First-principles data

* C interstitial at SiO2/4H-SiC interfaces on the two polar faces, 1.0 Å into the amorphous SiO2 from interface 1, the Si face, (0001), of 4H-SiC against SiO2, bonded to 1 H + 1 O + 1 Si at charge +2, bonded to 1 O + 3 Si at charge -2: HSE06 hybrid DFT (remark: one site in one model; one charge is only metastable; includes a wider rearrangement of the stack; the defect moves or rebonds away from this site; this method missed its lab check) 0/-1 CTL referenced to the 4H-SiC VBM 4.25 eV, E_CBM − ε(0/-1) in 4H-SiC -1.12 eV, (0/-1) charge transition level above the VBM of amorphous SiO2 6.48 eV, Ec − E(0/-1), amorphous SiO2 1.00 eV